Q: What does r2SCAN+rVV10 with HSE06 band edges give for I4/m Ti5Te4(100) on Pm-3m BaSnO3(110) (remark: this method failed a lab check: a barrier's change between two metals on one substrate)?
A: The electron barrier is -0.325 eV and the hole barrier is 2.91 eV.

Task: estimate the HSE06 + SOC result for the In0.6875Ga0.3125As/In0.25Al0.75As0.5Sb0.5 heterojunction grown on In0.75Al0.25As(001).
Answer: electron barrier from the first layer into the second 1.18 eV, hole barrier from the first layer into the second -0.0421 eV, calculated first layer's gap 0.405 eV and calculated second layer's gap 1.54 eV

Q: What does r2SCAN+rVV10 give for NaCl (100)/SrSe (100)?
A: The work of separation is 0.265 J/m², the shortest distance across is 3.00 Å and the interface dipole is -0.455 eV.

Q: What does r2SCAN with HSE06 band edges give for Yb deposited on SiGe (001)?
A: The electron barrier is 0.265 eV and the hole barrier is 0.769 eV.

Task: estimate the HSE06 result for Zr12O13 [Amm2].
Answer: calculated band gap 0.2 eV

Task: estimate the HSE06 with spin-orbit coupling where it matters, at 300 K result for InZnNS [Pca2_1] (carriers: electrons).
Answer: density-of-states mass of the electrons in HSE06 0.15 mₑ

Q: What does r2SCAN+rVV10 give for Fm-3m Al(111) on Pmc21 AlGaN2(100) [wurtzite (11-20)]?
A: The shortest distance across is 1.92 Å and the interface dipole is -0.137 eV.

Q: What does r2SCAN+rVV10 with HSE06 band edges give for Ta (110) on HfO2 (001) (baddeleyite type)?
A: The electron barrier is 1.39 eV.

Task: estimate the r2SCAN+rVV10 with HSE06 band edges result for P4/nmm BiOCl(001) on R-3m RbYS2(11-20).
Answer: valence offset (film less substrate) -2.57 eV and conduction offset (film less substrate) -2.43 eV

Q: What does r2SCAN give for RbC9 [Cmme]?
A: The volume is 13 Å³/atom.

Q: What does r2SCAN give for Ni3Ta4B2(11-21) surface [P-62m]?
A: The surface energy is 2.1 J/m2.

Task: estimate the r2SCAN+rVV10 result for ScS (100)/Ti2AlN (0001).
Answer: work of separation 2.57 J/m², shortest distance across 2.50 Å and contact potential -2.02 eV